formula  system  functional  remark  result
GaN(10-10):OH,H (one OH per top Ga, one H per top N) with 2.0 OH nm⁻² → Cl  0.99 nm² supercell  r²SCAN+rVV10  from a provisional projection  mean ICOHP of the intact back bonds to N before the modification (surface Ga bonded to 1 Cl of the added atoms) -5.52 eV; mean ICOHP of the intact back bonds to N after the modification (surface Ga bonded to 1 Cl of the added atoms) -5.55 eV
AlN(10-10), with one OH on each top Al and one H on each top N, after replacing 4.3 OH per nm² by Br  0.93 nm² cell  r²SCAN+rVV10  from a provisional projection; the starting surface has a lower form  mean ICOHP of the intact back bonds to N before the modification (surface Al bonded to 1 Br of the added atoms) -5.43 eV; mean ICOHP of the intact back bonds to N after the modification (surface Al bonded to 1 Br of the added atoms) -5.38 eV
initially clean (100) surface of VN after 1.5 N per nm² have each been replaced by 3 Cl  0.67 nm² supercell  r²SCAN+rVV10  from a provisional projection; its electronic state is in doubt  mean ICOHP of the intact back bonds to N before the modification (surface V bonded to 1 Cl of the added atoms) -3.49 eV; mean ICOHP of the intact back bonds to N after the modification (surface V bonded to 1 Cl of the added atoms) -3.21 eV
I/TiN(100) with 1.4 I atoms nm⁻² adsorbed on the originally clean surface  0.71 nm² supercell  r²SCAN+rVV10  from a provisional projection  mean ICOHP of the intact back bonds to N before the modification (surface Ti bonded to 1 I of the added atoms) -3.52 eV; mean ICOHP of the intact back bonds to N after the modification (surface Ti bonded to 1 I of the added atoms) -3.15 eV